DFT results

Compound, Space group, Functional, Result
Ag₂Mg₃Sr₂, C2/m, DFT (r2SCAN), worst-axis resistivity scaling figure of merit ρ_0 × λ 23.0 ×10⁻¹⁶ Ω m²
AlGa₂Pt₂NiZr₃, Amm2, DFT (r2SCAN), worst-axis resistivity scaling figure of merit ρ_0 × λ 410 ×10⁻¹⁶ Ω m²
Sc₃Ba₄O₁₀, I4/mmm, DFT (r2SCAN), worst-axis resistivity scaling figure of merit ρ_0 × λ 45.6 ×10⁻¹⁶ Ω m²; spin polarization of the current -100 %
ScZr2Ru3, P-3m1, DFT (r2SCAN), worst-axis resistivity scaling figure of merit ρ_0 × λ 16.3 ×10⁻¹⁶ Ω m²
RuMnY, Imma, DFT (r2SCAN), worst-axis resistivity scaling figure of merit ρ_0 × λ 22.2 ×10⁻¹⁶ Ω m²
SnAuPd₃, C2/c, DFT (r2SCAN), worst-axis resistivity scaling figure of merit ρ_0 × λ 13.8 ×10⁻¹⁶ Ω m²
Sr2In3Ga, Cm, DFT (r2SCAN), worst-axis resistivity scaling figure of merit ρ_0 × λ 55.2 ×10⁻¹⁶ Ω m²
ZnCu, Pnma, DFT (r2SCAN), worst-axis resistivity scaling figure of merit ρ_0 × λ 8.26 ×10⁻¹⁶ Ω m²
3R-NbSe₂, -, r²SCAN+rVV10, worst-axis resistivity scaling figure of merit ρ_0 × λ 162 ×10⁻¹⁶ Ω m²; spin polarization of the current 29 %
V3AlC, Cmcm, DFT (r2SCAN), worst-axis resistivity scaling figure of merit ρ_0 × λ 43.7 ×10⁻¹⁶ Ω m²
Al₄Rh₅Mn, P4/mmm, DFT (r2SCAN), worst-axis resistivity scaling figure of merit ρ_0 × λ 30.8 ×10⁻¹⁶ Ω m²; spin polarization of the current 11 %
GaAu₅Ca₆, Immm, DFT (r2SCAN), worst-axis resistivity scaling figure of merit ρ_0 × λ 17.3 ×10⁻¹⁶ Ω m²
Rh₆WTa, P4/mmm, DFT (r2SCAN), worst-axis resistivity scaling figure of merit ρ_0 × λ 11.2 ×10⁻¹⁶ Ω m²
Ta₂TiO₆, C2/m, r²SCAN+U, worst-axis resistivity scaling figure of merit ρ_0 × λ 89.8 ×10⁻¹⁶ Ω m²
Pd₄NiLa₂Sb₃, P4̄m2, DFT (r2SCAN), worst-axis resistivity scaling figure of merit ρ_0 × λ 58.6 ×10⁻¹⁶ Ω m²
Al₃PdSr₂, P6₃/mmc, DFT (r2SCAN), worst-axis resistivity scaling figure of merit ρ_0 × λ 29.3 ×10⁻¹⁶ Ω m²
AlPd₂Sc, P6₃/mmc, DFT (r2SCAN), worst-axis resistivity scaling figure of merit ρ_0 × λ 15.8 ×10⁻¹⁶ Ω m²
Ga₃Pd₄Y₂Ge, P4̄m2, DFT (r2SCAN), worst-axis resistivity scaling figure of merit ρ_0 × λ 51.6 ×10⁻¹⁶ Ω m²
AlRhCa₂, R3m, r²SCAN+rVV10, worst-axis resistivity scaling figure of merit ρ_0 × λ 16.2 ×10⁻¹⁶ Ω m²
ScYAs₂, R3̄m, DFT (r2SCAN), worst-axis resistivity scaling figure of merit ρ_0 × λ 69.0 ×10⁻¹⁶ Ω m²
AlNi, Pmmn, DFT (r2SCAN), worst-axis resistivity scaling figure of merit ρ_0 × λ 10.5 ×10⁻¹⁶ Ω m²
Ga₄PtSr₂Ge₃, P4̄m2, DFT (r2SCAN), worst-axis resistivity scaling figure of merit ρ_0 × λ 97.0 ×10⁻¹⁶ Ω m²
BiPdSb, Pmn2₁, r²SCAN+rVV10, worst-axis resistivity scaling figure of merit ρ_0 × λ 17.6 ×10⁻¹⁶ Ω m²
Pt₂VTa, Cmmm, DFT (r2SCAN), worst-axis resistivity scaling figure of merit ρ_0 × λ 14.7 ×10⁻¹⁶ Ω m²
ScAg₇F₁₂, R3̄, DFT (r2SCAN), worst-axis resistivity scaling figure of merit ρ_0 × λ 806 ×10⁻¹⁶ Ω m²; spin polarization of the current -100 %
Au₂CuLa₃, Cmmm, DFT (r2SCAN), worst-axis resistivity scaling figure of merit ρ_0 × λ 14.3 ×10⁻¹⁶ Ω m²
CoHf₆As₂, P6̄2m, DFT (r2SCAN), worst-axis resistivity scaling figure of merit ρ_0 × λ 48.5 ×10⁻¹⁶ Ω m²
PtTe₅, P2/m, r²SCAN+rVV10, worst-axis resistivity scaling figure of merit ρ_0 × λ 104 ×10⁻¹⁶ Ω m²
AuNiMg₂, P4/mmm, DFT (r2SCAN), worst-axis resistivity scaling figure of merit ρ_0 × λ 9.61 ×10⁻¹⁶ Ω m²
Ga₈RuZr₂, P4/mmm, DFT (r2SCAN), worst-axis resistivity scaling figure of merit ρ_0 × λ 17.7 ×10⁻¹⁶ Ω m²
La₃Sb₂Se, P3̄m1, r²SCAN+rVV10, worst-axis resistivity scaling figure of merit ρ_0 × λ 44.2 ×10⁻¹⁶ Ω m²
BaAu4Sn, Cmcm, DFT (r2SCAN), worst-axis resistivity scaling figure of merit ρ_0 × λ 36.5 ×10⁻¹⁶ Ω m²